Computed values

formula, system, theory, remark, mean energy of the Hf d level in the conduction band relative to the VBM [eV], offset from the valence band maximum to the low-energy edge of the hafnium d resonance in the conduction band [eV], upper edge of the Hf d level in the conduction band relative to the VBM [eV], filling factor of the Hf d level inside the conduction band (CB) [%], weight on the Hf site of the Hf d level in the CB [%]
MgZnO2 (Pmc21) with Hf on 3.12% of the Mg sites (6.6×10²⁰ cm⁻³), "ordered alloy, periodic array of neutral dopants, at the undoped r2SCAN lattice, no spin-orbit coupling", LAK on r²SCAN geometries, not checked against measurements, 5.75, 5.45, 6.60, 0.0, 54